{"formula": "gas-phase dissociation Ru(EtCp)(CO)2 → Ru(EtCp)(CO) + CO", "xc": "B2GP-PLYP-D3(BJ)//ωB97X-D3(BJ)", "remark": "not checked against measurements", "0 K bond dissociation energy [eV]": 2.49}
{"formula": "amorphous HfO2 with 6.7 OH per nm²", "case": "reaction O-H* + HfCl4 → O-HfCl3* + HCl at a full inhibitor layer of bis(dimethylamino)dimethylsilane (bound by SiMe2(NMe2)2 + H* → SiC4H12N* + C2H7N; 1.7 per nm²), 1.19 nm² cell, gas at 10 Pa", "xc": "transition-state theory on optB88-vdW//r2SCAN+rVV10", "remark": "not checked against measurements; one patch of a glass that a learned potential made; with estimated vibrations", "Arrhenius activation energy at 250 °C, relative to the adsorbed state [eV]": 1.51, "log10 k_fwd (k_fwd in s⁻¹, adsorbed reactant) at 250 °C": -1.4, "decadic logarithm of the reaction probability per incident molecule at 250 °C": -0.1}
{"formula": "gas-phase reaction B(vinyl)Cl2 → BHCl2 + C2H2", "xc": "CCSD(T)//PBE0-D3(BJ)", "remark": "not checked against measurements", "heat of reaction at 298 K (ΔH, negative if exothermic) [kJ mol⁻¹]": 196.7}
{"formula": "clean Ru(0001) surface", "case": "HfCl4 adsorbed on a full inhibitor layer of methanethiol (bound by MeSH → CH3S* + ½ H2; 6.3 per nm²), less one molecule per cell,, 1.57 nm² supercell", "xc": "r2SCAN+rVV10", "shortest adsorbate–surface Cl–Ru distance (Cl of the adsorbate, Ru of the surface) [Å]": 2.51, "shortest Hf–S distance between the molecule and an inhibitor (Hf in the molecule, S in the inhibitor) [Å]": 2.65, "z-position of the precursor Hf relative to the top heavy atom of the undisturbed layer [Å]": 0.2, "q_Bader of the adsorbed molecule [e]": -0.23}
{"formula": "isolated system of one neutral indium atom and one neutral mercury atom", "case": "zero of energy at infinitely separated atoms, lowest electronic state obtained", "xc": "scalar-relativistic MP2", "remark": "not checked against measurements", "interatomic potential energy U(r) at r = 2.6 Å [eV]": -0.096, "interatomic potential energy U(r) at r = 2.8 Å [eV]": -0.245}
{"formula": "coherent epitaxial film of Al₀.₂₅Ga₀.₇₅As on the (001) surface of GaAs", "case": "As atom (bonded to 1 Al at 2.45 Å and 3 Ga at 2.46 Å; 0.7 Å into the GaAs from the interface) in a stack", "xc": "PBEsol ΔSCF on HSE06 geometries", "remark": "atoms' shifts narrowly missed their lab check; one small model of the interface; the alloy is an ordered stand-in", "As 3d core-electron binding energy shift (ΔCEBE), with the GaAs interior average set to zero [eV]": -0.05, "initial-state As 3d CLS (vs. GaAs interior average) [eV]": -0.10, "As 3d final-state shift vs. the mean BE inside the GaAs layer [eV]": 0.05}
{"formula": "aqueous cleavage of the Si-O bond of Si(SiH3)3-OH (a cluster model of silicon) by HF with H3O⁺", "case": "with 3 extra waters treated explicitly, 1 mol L⁻¹ preassembled etchant, direct pathway involving no adduct", "xc": "LC-ωPBE-D3(BJ)/SMD//B3LYP-D4", "remark": "this method missed its lab check", "free energy of the pre-reaction complex with respect to the isolated reactants at 25 °C [kJ mol⁻¹]": 26.3, "ΔG‡ relative to separated reactants (Si–F forming, Si–O breaking, 3 H transfers, 25 °C) [kJ mol⁻¹]": 47.7, "relative Gibbs energy of the post-reaction complex (25 °C, separated reactants as zero) [kJ mol⁻¹]": 6.1}
{"formula": "a-Al₂O₃ (7.2 OH/nm²)", "case": "reaction C6H6O3P* + H* → C6H6 + HO3P* at a full inhibitor layer of phenylphosphonic acid (bound by PhPO3H2 + OH* → PC6H6O3* + H2O; 3.6 per nm²), 1.11 nm² supercell", "xc": "rev-vdW-DF2//r2SCAN+rVV10", "remark": "r2SCAN+rVV10 missed its lab check on layers' densities and losses; one patch of a glass that a learned potential made; the slab has a lower form", "reaction energy to the adsorbed products [eV]": -0.28, "ΔE_rxn to the separated products [eV]": 0.19, "energy cost of desorbing the volatile by-product [eV]": 0.48}
{"formula": "(2×2) reconstruction of clean GaAs(111)B", "case": "reaction In(CH3)3(g) → In(CH3)2* + CH3* (dissociative adsorption) at two atoms of one trimer (bare As and bare As), 1.66 nm² surface cell", "xc": "rev-vdW-DF2//r2SCAN+rVV10", "remark": "r2SCAN+rVV10 missed its lab check on barriers", "activation barrier from the adsorbed state [eV]": 1.17, "apparent activation energy (TS relative to the separated reactants) [eV]": 0.67, "overall barrier height, largest energy difference between any state and a later, higher one [eV]": 1.17}
{"formula": "non-crystalline In–Ga–Zn oxide with [In]:[Ga]:[Zn] = 1:3:6", "case": "O atom (bonded to 2 Ga and 1 Zn; 3.71 Å from the defect) at an O vacancy holding two H (charge +2; as one H on metal and a hydroxyl; the missing O was bonded to 1 Ga and 3 Zn; nearest metals Ga at 1.7 Å, Zn at 2.0 Å, Zn at 2.1 Å, Zn at 2.4 Å and Ga at 3.3 Å)", "xc": "LAK on r2SCAN geometries", "remark": "such values missed their lab check; a learned potential made the glass; includes a lasting rearrangement of the glass", "electric quadrupole coupling constant C_Q of the O-17 nucleus [MHz]": 4.05}
{"formula": "Si(100)-(2×1), with one H on each dimer atom", "case": "reaction Si-H* + MoO2Cl2 → Si-MoO2Cl* + HCl at a full inhibitor layer of butylphosphonic acid (bound by BuPO3H2 + H* → PC4H10O3* + H2; 5.1 per nm²), 1.18 nm² cell, gas at 10 Pa", "xc": "transition-state theory on optB88-vdW//r2SCAN+rVV10", "remark": "not checked against measurements; from a constrained structure, not a true saddle; other bonds change too; with estimated vibrations", "log10 k_fwd (k_fwd in s⁻¹, adsorbed reactant) at 400 °C": -22.6}
{"formula": "gaseous Ir(O2CH)3", "case": "name: tris(formato)iridium", "xc": "r2SCAN-D4//ωB97X-D3(BJ)", "remark": "not checked against measurements", "first vertical ionization energy [eV]": 8.48, "adiabatic IP [eV]": 8.39, "adiabatic electron affinity [eV]": 1.72, "vertical electron detachment energy of the anion [eV]": 3.13}
{"formula": "α-cristobalite SiO₂(101), θ(F) = 4.9 nm⁻²", "case": "ligand transfer F* + HCl → Cl* + HF, which hands Cl to a top Si atom (originally bonded to 3 O and 1 F), 1.63 nm² surface cell", "xc": "r2SCAN+rVV10", "remark": "this method missed its lab check on barriers", "intrinsic activation energy (relative to the adsorbed reactant) [eV]": 1.77, "energy of the transition state relative to the isolated reactants [eV]": 1.56, "reverse activation barrier relative to the adsorbed products [eV]": 1.26, "overall barrier including desorption (largest rise from any state to a later one) [eV]": 1.77}
{"formula": "non-crystalline In–Ga–Zn oxide with [In]:[Ga]:[Zn] = 5:1:3", "case": "O atom (bonded to 3 In and 2 Zn at 2.04 to 2.56 Å), no defects, quench #2", "xc": "LAK on r2SCAN geometries", "remark": "such values missed their lab check; a learned potential made the glass", "electric quadrupole coupling constant C_Q of the O-17 nucleus [MHz]": 0.85}
{"formula": "Σ3 asymmetric tilt grain boundary joining (445̄) and (2̄2̄7) planes about a [11̄0] tilt axis in CsCl-type RhAl", "xc": "PBEsol", "remark": "not checked against measurements", "interfacial work of separation [J m⁻²]": 4.05}
{"formula": "O⁻ formation from gaseous TaOI₂ by electron-induced ion-pair dissociation, leaving TaI₂⁺", "xc": "PBE0-D3(BJ)//ωB97X-D3(BJ)", "remark": "not checked against measurements", "0 K thermochemical threshold energy [eV]": 13.92}